Mo(110) + 0.5 ML O (3-fold hollow, 2×1), one impact of a neutral 35 eV Ar atom, incident along the normal, on a line that passes 0.97 Å from Mo 0.1 Å below the top and 1.70 Å from Mo at the top, slab at 0 K, depths below the host's highest atom, negative above it | r²SCAN molecular dynamics (remark: one trajectory, not a mean) | E_kin,proj(t = 1 fs) 35.04 eV | E_kin,proj(t = 6 fs) 35.00 eV | E_kin,proj(t = 11 fs) 34.74 eV | E_kin,proj(t = 16 fs) 33.48 eV | E_kin,proj(t = 21.1 fs) 26.77 eV | E_kin,proj(t = 25.4 fs) 13.59 eV
bare (110)-oriented tungsten surface, ordered monolayer of the thiol C8H18S (R-SH → RS* + ½ H2, R = octyl), coverage 3.54 molecules nm⁻², 1 per surface cell | optB88-vdW on rev-vdW-DF2 geometries (remark: this kind of calculation missed its lab check; such changes were mostly too negative; noisy by about 0.05 eV) | work function change upon coating -1.78 eV
cleavage of AlCl3* into AlCl2* + Cl* on a RuAl(100) slab terminated by Al and pre-covered by 1.9 PF3 per nm², 1.07 nm² of surface per periodic cell | harmonic transition-state theory on rev-vdW-DF2 (remark: this method missed its lab check on clean surfaces' barriers; may be too fast, as any rise to the separated fragments isn't counted) | base-10 logarithm of the forward reaction rate constant in s⁻¹ at 200 °C 7.6 | base-10 logarithm of the forward reaction rate constant in s⁻¹ at 300 °C 8.5 | base-10 logarithm of the forward reaction rate constant in s⁻¹ at 400 °C 9.2 | log10 of the reactive sticking coefficient at 300 °C, neglecting site blocking by the layer 0.0
TiN(100) (clean surface), surface N atom (bonded to 5 Ti, and to Zr of the adsorbate; 0.1 Å above the adsorbate-free surface's top heavy atom) beside the adsorbed product of the step ZrCl4 → ZrCl3* + Cl*, adsorbate coverage of 0.86 per nm² | r²SCAN on r²SCAN+rVV10 geometries (remark: the product may have lower forms) | ground-state QTAIM charge of N -1.89 e | N Bader charge (core-hole state, incl. hole charge) -1.56 e
Ga dangling bond back-bonded to three As atoms near the Al2O3/In0.5Ga0.5As(110) interface, 1.2 Å into the In0.5Ga0.5As from interface 1, the upper (110) face of In0.5Ga0.5As against Al2O3, total charge 0, reaction: Ga• + NH3 → Ga-NH2 + H | r²SCAN + transition-state theory with a kT/h prefactor (remark: one path at one site in one model; the released atom ends up bonded, not free; not checked against measurements) | log10 of the forward rate constant (s⁻¹) from the ZPE-corrected barrier at 125 °C 2.3 | log10 of the forward rate constant (s⁻¹) from the ZPE-corrected barrier at 400 °C 6.8
hydroxylated anatase TiO2(001), with 4.7 terminal OH per nm², surface O atom (bonded to H and Ti, and to Al of the adsorbate; donating an H bond to O; level with the adsorbate-free surface's top heavy atom) beside the adsorbed product of the step O-H* + AlCl3 → O-AlCl2* + HCl, coverage 0.78 per nm² | r²SCAN on r²SCAN+rVV10 geometries (remark: the real surface's full reconstruction is left out; the product may have lower forms) | ground-state QTAIM charge of O -1.42 e | O Bader charge (core-hole state, incl. hole charge) -0.89 e
Si(111) with a full monolayer of Cl, one bound to each top Si atom, C atom (in C4H10AlO; bonded to H, O and 2 C) of reacted AlMe2(OiPr) (split into C4H10AlClO (with Cl from the slab, with no bond to the surface) and CH3 (on Si)), adsorbate coverage of 0.87 per nm² | r²SCAN+rVV10 (remark: other products may be lower) | r(C-H) 1.10 Å | r(C-O) 1.42 Å | interatomic distance between bonded C atoms 1.52 Å | Δz above the uppermost heavy atom of the adsorbate-free surface 2.9 Å
GaN(0001), with three Cl for every four top Ga atoms, one impact of a neutral 25 eV Ar atom, incident along the normal, aimed at a point 0.1 Å from the middle of the widest gap between the top atoms, on a line that passes 0.89 Å from Ga 0.1 Å below the top and 0.96 Å from N 0.7 Å below the top, slab at 0 K, depths below the host's highest atom, negative above it | r²SCAN molecular dynamics (remark: one trajectory, not a mean) | projectile nearest-neighbour distance after 40.8 fs 1.63 Å | projectile nearest-neighbour distance after 42.7 fs 1.68 Å | projectile nearest-neighbour distance after 77.6 fs 2.47 Å | projectile nearest-neighbour distance after 116.9 fs 3.18 Å | projectile nearest-neighbour distance after 155.8 fs 3.35 Å | projectile nearest-neighbour distance after 195.1 fs 3.89 Å
reaction Ru(Me-amd)2(CO)2* → Ru(Me-amd)(CO)2* + Me-amd* on Ru(0001) precovered with 15.7 Zn per nm², 1.59 nm² cell, Me-amd: N,N'-dimethylacetamidinate | harmonic transition-state theory on RPBE//rev-vdW-DF2 (remark: DFT didn't follow the whole path; may be too fast, as any rise to the separated fragments isn't counted; the reactant is unbound in this method, so this means little) | base-10 logarithm of the forward reaction rate constant in s⁻¹ at 200 °C -5.4 | base-10 logarithm of the forward reaction rate constant in s⁻¹ at 300 °C -2.7 | base-10 logarithm of the forward reaction rate constant in s⁻¹ at 400 °C -0.8
monoclinic HfO2 [P21/c], vacancy of Hf next to a vacancy of O, on the O site with 3 Hf neighbours at a mean 2.08 Å, net spin 1 μB at charge +1 and 0 μB at charge 0 | DFT-HSE06 (remark: the carrier changes its orbital on the way; the host also self-traps holes; such barriers missed their lab check, and real ones can be far lower) | ΔEb for h⁺ capture (Marcus), initial charge state 0 0.00 eV
the reaction Ir(cyclo[CCH2CH2CHCHCH2CH2CH])* → Ir* + cyclo[CCH2CH2CHCHCH2CH2CH]* on Ir(211) precovered with 3.7 O per nm², 1.09 nm² cell | r²SCAN+rVV10//rev-vdW-DF2 (remark: the same calculation in rev-vdW-DF2 missed its lab check on clean surfaces' barriers; no saddle, and the path may rise further) | energy barrier of the proposed pathway from the adsorbed reactant 2.66 eV | ΔE from the separately adsorbed products to the top of the proposed path 1.75 eV
interstitial H in amorphous In2O3 (in cells of 150 atoms), 150-atom supercell, sample 3, EF at the CBM, referenced to ½H2 | HSE06 (relaxed in HSE06) (remark: a learned potential made the glass; not checked against measurements) | E_form (q = +1, most stable site) -1.64 eV | energy of formation at the most favourable site (charge -1, only the hydride included at -1) 1.45 eV | formation energy of the charge -1 defect at its most stable site as an OH group with two electrons trapped alongside 1.34 eV
melt-quenched amorphous InGaZnO4 (quench rate 3 K/ps), Ga atom (bonded to 4 O at 1.80 to 1.92 Å), pristine structure from quench run 6 | LAK on r²SCAN geometries (remark: such values missed their lab check; a learned potential made the glass) | ⁷¹Ga QCC (C_Q) -23.0 MHz
α-Al2O3 [R-3c], Ca on Al's site next to Hf on Al's site, charge -1, spin 1/2, about C3 symmetry, nucleus: Al with 6 O at 1.84 to 2.01 Å, 3.52 Å from the atom with the most spin, mean of 3 alike | r²SCAN on HSE06 geometries (remark: the isotropic part lacks core polarization) | ²⁷Al isotropic hyperfine coupling constant 1.85 MHz | ²⁷Al dipolar hyperfine coupling b (A∥ = a_iso + 2b) 0.56 MHz
rhodium aluminide [Pm-3m, #221], migration of the phosphorus interstitial, PH3 and H2 partial pressures of 1 bar each, dilute-solution approximation, compound formation neglected | PBEsol + harmonic transition-state theory on rescaled r²SCAN geometries and vibrations (remark: not checked against measurements; the small cell strains the interstitial, raising its energy; the small cell strains the saddle, raising its energy) | log10 permeability in atoms/(m·s) at 100 °C -56.7 | log10 permeability in atoms/(m·s) at 400 °C -21.1 | log10 permeability in atoms/(m·s) at 800 °C -4.5
bare β-Ga2O3(010), ordered monolayer of the alcohol C18H38O (R-OH → RO* + H*, R = octadecyl, H* on a surface anion), 1.46 molecules per nm², 1 per cell | rev-vdW-DF2 (remark: includes a rearrangement of the surface) | N_gauche in the tails 0 per cell | average number of bonds to the surface 1 per molecule | bond length between the molecule's anchoring O atom and the substrate Ga 1.83 Å
the gas-phase ligand exchange WH2Cp2 + SiH2I2 → WHCp2I + SiH3I | ωB97X-D3(BJ) | length of the reacting W–H bond in the first reactant 1.70 Å | first-reactant Mayer bond order for the W–H bond that undergoes reaction 0.90 | Hirshfeld atomic charge on tungsten in reactant 1 0.17 e | reacting Si-I bond distance in reactant 2 2.41 Å | Mayer bond order of the second reactant's reacting silicon–iodine bond 1.18 | Si Hirshfeld charge (reactant 2) 0.24 e
an extra Co atom in amorphous SiOₓ with x = 1.5, charge +1, mean over cells | DFT-r2SCAN (remark: the glass is a bond-switching model) | M_tot at the migration IS 1 μB | NN distance of Co (initial state, IS, of the migration path) 2.09 Å | strain energy of the amorphous host at the initial state of the hop 2.27 eV
reaction Ni(iPr-amd)2* → Ni(CH3CH(CH3)NC(CH3)NC(CH3)CH3)(iPr-amd)* + H* on Al/Ni-terminated NiAl(110) precovered with 8.5 H per nm², 1.64 nm² cell, iPr-amd: N,N'-diisopropylacetamidinate | r²SCAN+rVV10//rev-vdW-DF2 (remark: the same calculation in rev-vdW-DF2 missed its lab check on clean surfaces' barriers; the barrier may be far too high, as the path may not begin at the reactant's lowest pose; the surface itself rearranges; any barrier to entering the layer is left out) | ETS relative to the gas-phase reactant -0.56 eV
wet-etch step hydrolysing the Si-H bond of SiH2(GeH3)-H (SiGe cluster model) with water and assisting H3PO4, reactants plus 3 explicit H2O, etchant conc. 1 M, direct non-adduct route | ωB97M-V/SMD//B3LYP-D4 (remark: this method missed its lab check) | Gibbs free energy barrier at 25 °C (largest rise from the reactants or any preceding minimum) 138.1 kJ/mol | common logarithm of the transition-state theory (TST) rate per bond per second in 1 molar etchant at 25 °C -11.4 | common logarithm of the per-bond second-order rate constant k2 in L mol⁻¹ s⁻¹ (Eyring theory, 25 °C, infinite dilution) -11.4
CaMgSi2O6 glass, reaction Mg-O + NH3 → Mg-NH2 + H-O of one molecule with one Mg-O bond, at one 2.1 Å bond picked for a low transition state, with the attacked Mg bonded to 5 O, and the leaving O to 1 Si, 2 Mg and 1 Ca at angles of 94°, 96° and 163° to the bond | PBE0-D3(BJ) on r²SCAN+rVV10 geometries (remark: the same calculation in r2SCAN+rVV10 missed its lab check on reaction energies; a learned potential made the glass; other bonds change too; the search is unsure in glasses with a metal) | ΔE_rxn (vs. free molecule + empty glass, negative = favourable) 0.35 eV
(0001) face of beta-Si3N4 carrying 6.0 NH2 sites and 6.0 NH sites per nm², band of the twist of CH2 bonded to C and N (mixed with the rock of CH3 bonded to C; one mode per cell) at the reacting site after the step N-Hf(NH2)(NEtMe)2* + NH3 → N-Hf(NH2)2(NEtMe)* + HNEtMe (earlier: Hf(NEtMe)4 binds at N-H and loses NEtMe as HNEtMe, then NH3 replaces the grafted group's NEtMe with NH2, releasing HNEtMe), cell covering 1.5 square nanometres | DFT-PBEsol (remark: not checked against measurements; the product may have lower forms) | infrared intensity I⊥ (per cell, field perpendicular to the surface plane) 0.1 km/mol
Mo substituting for Si at the coincidence interface of tetragonal MoSi2(110) with two sheets of graphene, one antisite atom per 0.71 nm², matched at 4:13 surface cells, rotated by 13.9°, graphene strained by 2.1% and 1.8% | rev-vdW-DF2 (remark: the same calculation in r2SCAN missed its lab check; an idealized interface, with no sites tried inside the graphene) | Rice-Wang change in the work of separation per antisite atom (negative if embrittling) (antisite atom on the graphene fracture surface) 6.95 eV
amorphous Ga-Zn-O with Ga:Zn = 1:2, O atom (of those within 4 Å) whose 1s level changes most at an O vacancy holding one H (charge +1) | LAK on r²SCAN geometries (remark: such values missed their lab check; a learned potential made the glass; some sites include a lasting rearrangement of the glass) | mean magnitude of the ¹⁷O quadrupolar coupling constant C_Q over 21 sites 3.11 MHz | minimum magnitude of the ¹⁷O quadrupolar coupling constant C_Q over 21 sites 1.66 MHz | max abs(C_Q) of ¹⁷O over 21 sites 5.55 MHz | ¹⁷O C_Q magnitude std. dev. (1σ, 21 sites) 1.22 MHz | ¹⁷O C_Q magnitude (mean of the 5 sites with 1 Ga and 2 Zn neighbors) 4.44 MHz | ¹⁷O C_Q magnitude (mean of the 10 sites with 1 Ga and 3 Zn neighbors) 2.33 MHz
C [Fd-3m], Os on C's site, charge -1, spin 1/2, about C3v symmetry, nucleus: Os with 12 C at 1.82 to 2.59 Å, part of the defect and with the most spin | DD-PBE0 on HSE06 geometries | N↑ − N↓ in the atom's Voronoi cell 0.270 electrons
the reaction Al(CH3CH(CH2)CH3)* + H* → Al* + CH3CH(CH3)CH3* on Al-terminated Ni2Al3(10-11) | rev-vdW-DF2 (remark: this method puts whole depositions too far uphill) | energy change of the surface reaction, each species adsorbed on its own 0.13 eV
the reaction Al(C2H5)Cl* → AlCl* + C2H5* on Al-terminated D023-ZrAl3(110) | optB88-vdW//rev-vdW-DF2 (remark: the same calculation in rev-vdW-DF2 missed its lab check) | barrier height from the adsorbed reactant to the transition state 0.41 eV
orthorhombic (Pca2_1) Hf0.5Zr0.5O2(001) ferroelectric capacitor with Mo(110) electrodes at zero bias, 8 cation planes thick, ordered alloy, bcc Mo strained to fit the film, abrupt single-domain model, polarization counted from cubic fluorite, with Nb in place of all the outermost cations and 1/2 O added for each outermost cation at its top interface, at the top electrode | RPBE on r²SCAN+rVV10 geometries (remark: the same calculation in r2SCAN+rVV10 missed its lab check; includes any change in the interface's bonding) | change in electron Schottky barrier height on polarization reversal (P away from minus toward the electrode) 0.31 eV
aqueous [Cu(C2H8N2)3]²⁺, octahedral, doublet, ligand bound by 6 amine N; ligand, in any protonation state: ethylenediamine | ωB97M-V/SMD//B3LYP-D4 with no outer waters | HOMO energy -8.735 eV | ε_LUMO (orbital may be diffuse) 0.226 eV | solvation energy ΔE_solv in implicit solvent -733.7 kJ/mol | magnitude of the dipole moment with the center of mass as origin 0.37 D
aqueous cleavage of the Si-Ge bond of SiH-Ge at a corner of a ten-atom cage cut from silicon and capped with H, as on a (111) face, with Si elsewhere (a cluster model of SiGe) by F⁻, 1 M etchant, 3 more waters treated explicitly, associative channel | ωB97M-V/SMD//B3LYP-D4 (remark: this method missed its lab check; no saddle was found, so a constrained structure stands in for it) | TS2 electronic energy (Si-Ge bond breaks, vs. free reactants) 17.2 kJ/mol | ΔE‡_elec (separated reactants → TS3, Si–O bond formation) 21.3 kJ/mol
amorphous multicomponent oxide with In, Ga and Zn cations in a mole ratio of 2:1:3, O atom (bonded to 2 In and 2 Zn; 2.44 Å from the defect) at an O vacancy with one H 2.6 Å away (charge -1; as H on metal; the missing O was bonded to 3 In and 1 Zn; the metals nearest to the vacant site are In at 1.8 Å, Zn at 2.3 Å, In at 2.3 Å, In at 2.6 Å and Zn at 2.8 Å) | LAK on r²SCAN geometries (remark: such values missed their lab check; a learned potential made the glass; it may ionize in a larger cell; metals trap two of the electrons, and in HSE06 such forms are almost never as stable as charge +1) | ¹⁷O quadrupole coupling constant (C_Q) 2.88 MHz
O vacancy with extra NH, near the a-HfO2/a-SiO2 interface, in the amorphous HfO2, 1.2 Å away from interface 1 | HISS (remark: one site in one model; a metastable level in HSE06; the passivant doesn't stay bonded at the defect; includes a wider rearrangement of the stack; the same calculation in HSE06 missed its lab check) | thermodynamic charge-state transition energy (+3/+2) measured from the valence band top of amorphous HfO2 2.72 eV